First-principles data

β-Ga2O3 in C2/m, no. 12, Li–F defect pair (Li_Ga–F_O), charge 0, spin 1/2, on the Ga site with 4 O at a mean 1.84 Å and the O site with 3 Ga at a mean 1.91 Å, about C1 symmetry, nucleus: Ga with 4 O at 1.83 to 1.86 Å, 3.33 Å from the atom with the most spin by DD-PBE0 on HSE06 geometries (remark: the isotropic part lacks core polarization) -> isotropic ⁶⁹Ga hyperfine coupling a -13.8 MHz, axial ⁶⁹Ga hyperfine coupling b (A∥ = a + 2b) 0.49 MHz
wurtzite GaN in P63mc, Be on Ga's site next to Fe on Ga's site, charge 0, spin 3, about C1 symmetry, nucleus: Ga with 4 N at 1.94 to 1.96 Å, 3.22 Å from the atom with the most spin by DD-PBE0 on HSE06 geometries (remark: a state with opposed spins is lower; not HSE06's ground state; the isotropic part lacks core polarization) -> isotropic ⁶⁹Ga hyperfine coupling a 6.45 MHz, axial ⁶⁹Ga hyperfine coupling b (A∥ = a + 2b) 0.87 MHz